First-principles data

Q: What does DFT (r2SCAN) give for NiGa$_{2}$ in No. 225?
A: The net moment is 0.00 μB per atom.

Q: What does r2SCAN+U+rVV10 give for RbMnO$_{2}$ in No. 11?
A: The density is 4.65 g/cm³.

Task: estimate the DFT (PBE) result for La3AlO in Pm-3m.
Answer: net moment 0.00 μB per atom

Q: What does DFT (r2SCAN) give for SrVH$_{2}$O in No. 140?
A: The volume is 11.3 Å³ per atom.

Q: What does r2SCAN+rVV10 give for Sr$_{2}$ZnP$_{2}$ in No. 59?
A: The energy of formation is -1.12 eV per atom.

Task: estimate the the Bethe-Salpeter equation (on r2SCAN's bands, from HSE06's gap) result for Cs$_{2}$MgScCl$_{6}$ in No. 187 (gap: HSE06).
Answer: photon energy of the first bright exciton (counted from HSE06's gap) 1.11 eV

Q: What does DFT (r2SCAN) give for Rb$_{3}$Mn$_{4}$F$_{12}$ in No. 123?
A: The density is 4.11 g/cm³, the energy above competing phases is 19 meV/atom, the cohesive energy is 4.32 eV/atom and the states at Fermi level is 0.11 per eV per atom.

Task: estimate the DFT (PBE) result for BiReO$_{4}$ in No. 63.
Answer: density 9.25 g/cm³, energy above competing phases 9 meV/atom, cohesive energy 5.27 eV/atom and states at Fermi level 0.19 per eV per atom

Q: What does r2SCANh give for La$_{2}$Nb$_{2}$N$_{5}$Cl in No. 44?
A: The net moment is 0.00 μB per atom.

Task: estimate the DFT (r2SCAN) result for MnIBr in Pmn21.
Answer: density 4.83 g/cm³, energy above competing phases 65 meV/atom and cohesive energy 2.91 eV/atom

Task: estimate the r2SCAN+rVV10 result for Rb$_{3}$VSe$_{4}$ in No. 62.
Answer: bulk modulus 19 GPa

Q: What does hybrid DFT (HSE06) give for Be$_{11}$SiB$_{2}$C$_{4}$ in No. 115?
A: The calculated least direct gap is 1.13 eV.

Task: estimate the r2SCAN+rVV10 result for CdI2-type HfS$_{2}$.
Answer: energy of formation -1.81 eV per atom

Q: What does DFT (r2SCAN) give for LiFeS2 in Cm?
A: The energy of formation is -0.91 eV per atom.

Task: estimate the r2SCAN+U result for Ba$_{2}$Co$_{3}$O$_{8}$ in No. 2 (remark: the magnetic order is undecided).
Answer: largest atomic moment 2.29 μB and magnetisation 0.19 T

Task: estimate the DFT (r2SCAN) result for α-ThSi2-type LaSi$_{2}$ (spin-restricted).
Answer: bulk modulus 82 GPa